{"formula": "Mo-site Ru in free-standing 2H-MoS2 single layer", "xc": "r2SCAN+rVV10", "remark": "not checked against measurements", "formation energy when neutral (from hcp Ru and bcc Mo) [eV]": 3.01}
{"formula": "Al3Sc(111) slab, Al/Sc-terminated, with adsorbed atomic P", "xc": "RPBE//rev-vdW-DF2", "remark": "the same calculation in rev-vdW-DF2 missed its lab check", "formation energy (against PH3(g) and H2(g)) [eV]": -0.92}
{"formula": "amorphous phase of In-Ga-Zn-O with 5:1:3 cation stoichiometry", "case": "O atom (bonded to 3 In; 3.66 Å from the defect) at an O vacancy holding one H (charge -1; as H on metal; the missing O was bonded to 3 In and 1 Zn; nearest metals In at 1.9 Å, Zn at 2.3 Å, In at 2.3 Å, In at 2.5 Å and In at 3.7 Å)", "xc": "LAK on r2SCAN geometries", "remark": "such values missed their lab check; a learned potential made the glass; it may ionize in a larger cell; metals trap two of the electrons, and in HSE06 such forms are almost never as stable as charge +1", "quadrupole coupling C_Q of ¹⁷O [MHz]": 5.59}
{"formula": "free-standing HfO2 slab (parent phase: polar orthorhombic Pca21, orientation: (010), cation layers: 6)", "case": "top and bottom surfaces each losing 2 O per 26 Å² cell and gaining 2 F per O lost, polar direction c", "xc": "r2SCAN+rVV10", "remark": "not checked against measurements", "mean cation Bader charge in cation layer 1 (counted from the surface, mean of both faces) [e]": 2.75, "mean cation Bader charge in cation layer 2 (counted from the surface, mean of both faces) [e]": 2.67, "mean cation Bader charge in cation layer 3 (counted from the surface, mean of both faces) [e]": 2.66}
{"formula": "fragmentation of gaseous CrO2(NH2)2 into CrO2(NH2) and NH2⁻ upon electron capture", "xc": "CCSD(T)//ωB97X-D3(BJ)", "remark": "not checked against measurements; some of this molecule's thresholds have a large triples correction; a structure keeps a stray imaginary mode; spin-contaminated", "thermochemical threshold energy at 0 K [eV]": 2.28}
{"formula": "monoclinic Hf0.5Zr0.5O2, space group P21/c, with Ti substituted on 12.5% of the cation sublattice", "case": "relaxed lattice parameters and positions (zero stress), one Hf14Zr14Ti4O64 SQS, no configurational averaging", "xc": "r2SCAN+rVV10", "mean Bader charge of Ti [e]": 2.35, "mean Bader charge of Hf [e]": 2.72, "mean Bader charge of Zr [e]": 2.68, "mean Bader charge of O [e]": -1.33}
{"formula": "AuCd-type MoIr", "case": "r2SCAN-relaxed structure, b < a < c", "xc": "PBEsol + Boltzmann transport with a constant mean free path", "remark": "not checked against measurements", "transverse orbital magnetoresistance Δρ/ρ (averaged over three axes, with field times mean free path at 100 T nm) [%]": 0.94, "transverse orbital magnetoresistance Δρ/ρ (averaged over three axes, with field times mean free path at 1000 T nm) [%]": 21, "longitudinal orbital magnetoresistance Δρ/ρ (averaged over three axes, with field times mean free path at 100 T nm) [%]": 0.27, "longitudinal orbital magnetoresistance Δρ/ρ (averaged over three axes, with field times mean free path at 1000 T nm) [%]": 5.3}
{"formula": "SiC", "sg": "F-43m, no. 216", "case": "pure shear stress on the (111) plane in the [1-10] direction", "xc": "r2SCAN meta-GGA", "distance between the Si-C neighbours that the load stretches most (at 17.5% shear strain) [Å]": 1.912, "distance between the Si-C neighbours that the load stretches most (at 21% shear strain) [Å]": 1.923, "distance between the Si-C neighbours that the load stretches most (at 24.5% shear strain) [Å]": 1.935, "distance between the Si-C neighbours that the load stretches most (at 28% shear strain) [Å]": 1.950, "distance between the Si-C neighbours that the load stretches most (at 31.5% shear strain) [Å]": 1.965, "distance between the Si-C neighbours that the load stretches most (at 35% shear strain) [Å]": 1.983}